First-principles data

| compound | space group | case | functional | remark | result |
|---|---|---|---|---|---|
| La2PdS3 | C2/c | p-type conduction | HSE06 + spin-orbit coupling | - | absolute Seebeck coefficient S(T = 900 K) at doping level N = 1e+18 cm⁻³ 685 uV/K; absolute Seebeck coefficient S(T = 900 K) at doping level N = 1e+19 cm⁻³ 487 uV/K; absolute Seebeck coefficient S(T = 900 K) at doping level N = 1e+20 cm⁻³ 289 uV/K; absolute Seebeck coefficient S(T = 900 K) at doping level N = 1e+21 cm⁻³ 98 uV/K |
| MnGaTeO6 | C2/c | for T = 300 K | r2SCAN+U | - | lattice thermal conductivity κL in the a direction 10 W/(m K); lattice thermal conductivity κl in the b direction 7.9 W/(m K); lattice thermal conductivity along the c axis 6.3 W/(m K) |
| KAg2SbS4 | I-42m | - | r2SCAN and r2SCAN+rVV10 | has imaginary modes | static k value 9.8 |
| Ag2MgSnSe4 | I-42m | - | r2SCAN+rVV10 and r2SCAN | - | highest electromechanical coupling k² in the thickness-shear mode 4.1 %; maximum clamped-film piezoelectric constant e31,f 0.30 C m⁻²; energy-harvesting figure of merit FOM_max 1.0 GPa |
| NiAl2O4 | P4122 | - | r2SCAN+U | - | percent expansion of the a axis for 1% volume expansion 0.33; per cent change in c-axis length for a unit-cell volume change of 1 per cent 0.35 |
| BaB4S7 | Pmn21 | - | r2SCAN | - | heat of formation -0.87 eV/atom |
| K2LiVO4 | C2/m | - | r2SCAN | - | vib. free energy (50 K) 62 meV/atom; vib. free energy (100 K) 60 meV/atom; vib. free energy (200 K) 47 meV/atom; vib. free energy (298 K) 26 meV/atom; vib. free energy (600 K) -75 meV/atom; vib. free energy (1000 K) -264 meV/atom |
| calcite-type aluminum orthoborate | - | for T = 300 K | r2SCAN | - | κph 44 W/(m K); isotope-pure lattice thermal conductivity (LTC) 45 W/(m K); lattice thermal conductivity at a grain size of 100 nm 29 W/(m K); lattice component of thermal diffusivity 15 mm²/s; volumetric heat capacity at constant volume 2.91 MJ/(m³ K); heat-capacity-weighted anharmonic linewidth-to-frequency ratio in percent 0.55 |